Simulation summary

[DFT-HSE06] hexagonal Fe3N (triiron nitride) (space group P6322, No. 182), ferromagnetic alignment: calculated band gap = 0.00 eV
[DFT-HSE06] orthorhombic CdZn2STe2 (space group C222, No. 21), -1% equibiaxial strain in (001): calculated band gap = 0.65 eV